Computed values

Formula, Symmetry, Case, Theory, Remark, Result
PdBaGe, P2_13, "(110) surface, 14.3 Å film", HSE06 hybrid DFT, -, work function 2.3 eV
Co5NiGe2Si4, Pmm2, "Au substituting for Ni, 1 in 4", BEEF-vdW, -, density of states within about 0.4 eV of the Fermi level 0.573 states/eV per atom; spin polarisation near the Fermi level -12.48 %; net spin moment of the cell 7.443 μB; largest spin moment on one atom 0.524 μB
HfFe2PbO6, Pmn2_1, -, r2SCAN+rVV10, not the ground state, net magnetic moment 1.0 μB per atom
GaTi6N, -, "(11-20)-cut slab, about 12 Å thick (on the ordered crystal's own axes)", mBEEF, -, density of states within about 0.2 eV of the Fermi level 1.094 states/eV per atom
Ir3Zn, I4/mmm, -, r2SCAN meta-GGA, -, volume 14 Å³ per atom
BiLa14Mg, P4/mmm, "neutral La-site vacancy (site 1 of 5), 32-atom cell, from the pure elements", r2SCAN meta-GGA, doubtful, formation energy 1.4 eV
PtMo2Nb, Ama2, -, DFT-LDA, -, calculated band gap 0.0 eV
Y3La2, R-3m, "(10-11) surface, 9.3 Å film", HSE06 hybrid DFT, -, calculated band gap 0.0 eV